When rhombohedral NaLaS2 (R-3m, no. 166) (at 4.5 GPa) is calculated with PBEsol, the elastic stiffness c33 is 64.39 GPa and the elastic stiffness c44 is 35.75 GPa.

When tsumoite (BiTe) (ε_biax = -1.5% in the (0001) plane) is calculated with PET-OMat-S+D3(BJ) (machine-learned potential), the strain energy E_s is 2.352 meV per atom and the mean biaxial stress (tension positive) is -0.739 GPa.

When orthorhombic HTiS2 (Cmcm, no. 63) is calculated with PET-OMat-S (machine-learned potential) (remark: without LO-TO splitting), the highest-frequency Γ mode without LO–TO splitting is 1057 1/cm.

When monoclinic MgSc2GeO6 (P21/c, no. 14) (at 15 GPa) is calculated with PBEsol (remark: without LO-TO splitting), the highest-frequency Γ mode without LO–TO splitting is 744 1/cm.

When 2H-BaMnO3 (P63/mmc, no. 194) is calculated with LDA, the net magnetic moment μ is 0.48 μB per atom.

When WTaS3Te (P3m1) is calculated with r2SCAN+rVV10, the near-Fermi-level density of states (DOS, window half-width ≈ 0.2 eV) is 0.462 states/eV per atom.

We ran PBEsol on orthorhombic FePd2Pt (Pmmm, no. 47) (+1.6% [010] uniaxial strain) and found that its net magnetic moment μ is 0.99 μB per atom.

When Au2InAl3 (Fmm2) is calculated with LAK, the near-Fermi-level density of states (DOS, window half-width ≈ 0.2 eV) is 0.328 states/eV per atom.

When CdMnO2 (C2/m) (+1.6% uniaxial strain along [100]) is calculated with PBE+U, the net magnetic moment μ is 0.00 μB per atom.

When a sheet of ScFeCl6 (biaxial strain ε_∥ = +2%) is calculated with rSCAN, the VBM depth below vacuum is 8.05 eV.

We ran revTPSS on trigonal MgHg2S2Se (P3m1, no. 156) (remark: doubtful: it includes the strain energy of another functional's geometry) and found that its formation energy is -0.53 eV per atom.

When Ba3Al2Si2 (Immm) (+1% biaxial strain in the (001) plane) is calculated with PET-OMAD-S (machine-learned potential), the strain energy E_s is 1.381 meV per atom and the mean biaxial stress (tension positive) is 0.691 GPa.

We ran LAK on trigonal SiGe (P3m1, no. 156) (at 1 GPa) and found that its V/N is 21.9 A^3/atom.

We ran PBEsol on tetragonal BaYMn2O5 (P4/mmm, no. 123) (+1.2% [001] uniaxial strain) (remark: not the ground state) and found that its a is 3.872 Å, its lattice parameter c is 7.472 Å, its crystallographic density D_x is 6.169 g cm⁻³, its average nearest-neighbor distance is 2.101 Å, its shortest Mn nearest-neighbour distance is 1.954 Å and its longest Mn–neighbour distance in the first coordination sphere is 2.039 Å.

When CuPt-ordered InGaSb2 (-2.4% [0001] uniaxial strain) is calculated with PBE, the strain energy E_s is 4.247 meV per atom and the uniaxial stress (tension positive) is -1.683 GPa.

We ran r²SCAN on orthorhombic TiTaO4 (Cmmm, no. 65) and found that its net magnetic moment μ is 0.13 μB per atom.